With DFT-r2SCAN, we obtain for Al_Ga accompanied by added H near the interface of an a-SiO₂ layer on a-InGaZnO₄ (model #2) (at a depth of 4.1 Å in amorphous InGaZnO₄ from interface 1) (remark: one site in one model; not checked against measurements) a binding energy (positive if bound) relative to interstitial H 5.0 Å into the amorphous InGaZnO4 (Fermi level at the VBM of amorphous InGaZnO4) of 0.22 eV, a binding energy (positive if bound) relative to interstitial H 5.0 Å into the amorphous InGaZnO4 (Fermi level at mid-gap of amorphous InGaZnO4) of 0.22 eV and a binding energy (positive if bound) relative to interstitial H 5.0 Å into the amorphous InGaZnO4 (Fermi level at the CBM of amorphous InGaZnO4) of 0.22 eV.